Computed values

Within optB88-vdW//r2SCAN+rVV10, the reaction O-H* + MoO2Cl2 → O-MoO2Cl* + HCl at a full inhibitor layer of pinacolborane (bound by HBpin + H* → BC6H12O2* + H2; 2.8 per nm²), less one molecule per cell, on amorphous SiO2 with 4.1 OH per 100 Å² of surface (surface cell area 1.45 nm²) (remark: not checked against measurements; one patch of a glass that a learned potential made; the slab has a lower form) is found to have an apparent barrier (transition state vs. separated reactants) of -0.05 eV, an E_TS − E_IS, with the adsorbed state as initial state (IS) of 0.73 eV, a reaction energy before product desorption, relative to the separated reactants of -0.36 eV and a reaction energy to the fully separated products, referenced to the separated reactants of 0.10 eV.